Simulation summary

DFT (PBE) predicts that rhombohedral CdMg4O5 [R-3m] has a computed largest E_g near the Fermi energy of 2.298 eV and a computed occupied-unoccupied gap of 2.298 eV.
DFT (PBE) gives Fe3Pd [Cmmm] a mean density of states in a window of roughly ±0.2 eV centred on E_F of 0.824 states/eV per atom, a mean magnitude of the group velocity on the Fermi surface of 3.428 10⁵ m/s, a DOS spin polarization near E_F of -52.84 % and a maximum local spin moment of 2.759 μB.
PET-OMat-S+D3(BJ) (machine-learned potential) gives a two-dimensional crystal of As2S3 (remark: doubtful: it relaxed to a cell whose proportions differ from the given one's by over 8%) a heat of formation of -0.1 eV atom⁻¹.
r2SCAN+D3(BJ) predicts that a two-dimensional crystal of 2H-NbS2 (1 layer) has a mean density of states in a window of roughly ±0.2 eV centred on E_F of 0.930 states/eV per atom.
PET-OMAD-S (machine-learned potential) gives wurtzite CdSe [P63mc] an incompressibility of 51 GPa. In experiments on it, the bulk modulus is 55 GPa.
PBE+D3(BJ) predicts that a Ge substitutional on In (GeIn) (site 4 of 5) in trigonal GaIn5P3As3 [P3m1] (1 in 20) (remark: doubtful) has a total magnetic moment per cell of 0.446 μB and a maximum local spin moment of 0.072 μB.
DFT (PBE) gives a film with its surfaces parallel to the (0001) planes of Ag3Au (about 7 Å thick, with Cu for the outermost Ag) (remark: doubtful) a distance from a substituted site to the nearest host atom in the film of 2.688 Å.
HSE06@PBE predicts that ferroelectric orthorhombic HfO2(1 0 0) surface (10.5 Å film) has an E_vac − E_VBM of 8.3 eV.